DFT results

HSE06 on r²SCAN geometries predicts that Ni_i at the 90° Si-core Shockley partial in the basal plane of hexagonal silicon carbide (P6₃mc) (4H polytype, Burgers vector 1/3⟨1-100⟩, line along ⟨11-20⟩, glide plane (0001), core structure: glide set, with the double-period reconstruction, one defect per 12.3 Å of line) (remark: not checked against measurements) has a most stable charge state (at the core, Fermi level at mid-gap) of 0.00 e, a most stable charge state (in the bulk, Fermi level at mid-gap) of 0.00 e, a transition level above the bulk valence band (+2/+1, at the core) of 0.91 eV, a transition level above the bulk valence band (+1/0, at the core) of 1.39 eV, a transition level above the bulk valence band (0/-1, at the core) of 2.58 eV and a transition level above the bulk valence band (-1/-2, at the core) of 2.78 eV.
HSE06 on r²SCAN geometries predicts that H interstitial at the perfect screw dislocation in cubic silicon (Fd3̄m) (Burgers vector 1/2⟨110⟩, line along ⟨110⟩, core structure: glide set, reconstructed with a double period, one defect per 15.4 Å of line) (remark: not checked against measurements) has a most stable charge state (at the core, Fermi level at mid-gap) of 1 e, a most stable charge state (in the bulk, Fermi level at mid-gap) of 1 e, a transition level above the bulk valence band (+1/0, at the core) of 0.59 eV and a transition level above the bulk valence band (+1/-1, in the bulk) of 0.81 eV.
HSE06 on r²SCAN geometries gives Al on Ge's site at the 90° Shockley partial in Ge (Fd-3m) (Burgers vector 1/6⟨112⟩, line along ⟨110⟩, glide plane (111), core structure: glide set, with the double-period reconstruction, one defect per 16.1 Å of line) (remark: not checked against measurements; an electronic state is unsure) a most stable charge state (at the core, Fermi level at mid-gap) of -1 e and a most stable charge state (in the bulk, Fermi level at mid-gap) of -1 e.
r2SCAN predicts that sp²-bonded a-BN with one extra La atom (midgap Fermi level) (remark: not checked against measurements; the glass is a bond-switching model) has a most stable charge state of 1 e.
DD-PBE0 on r²SCAN geometries gives an extra Mo atom in organosilicate glass (SiCOH) whose bridges are one-quarter CH₂ (midgap Fermi level) (remark: not checked against measurements; the glass is a bond-switching model; no lower charge was tried) a most stable charge state of 1 e.
DD-PBE0 on r²SCAN geometries predicts that an extra Zn atom in amorphous LaAlO3 (Fermi level at mid-gap) (remark: not checked against measurements; a learned potential made the glass) has a most stable charge state of 2 e.
DD-PBE0 on r²SCAN geometries gives an extra Sb atom in hydrogenated amorphous silicon carbonitride (SiCN:H) with 39% H (Fermi level at mid-gap) (remark: not checked against measurements; the glass is a bond-switching model) a most stable charge state of 0.00 e.
HSE06 on r²SCAN geometries predicts that H substituting for N at an a-type threading edge dislocation (TED) in hexagonal gallium nitride (P6₃mc) (Burgers vector 1/3⟨11-20⟩, line along [0001], glide plane (1-100), core structure: 5/7 ring, one defect per 10.4 Å of line) (remark: not checked against measurements) has a most stable charge state (at the core, Fermi level 51% of the way up the gap) of 0.00 e, a most stable charge state (in the bulk, Fermi level 51% of the way up the gap) of 2 e and a transition level above the bulk valence band (+2/0, in the bulk) of 2.28 eV.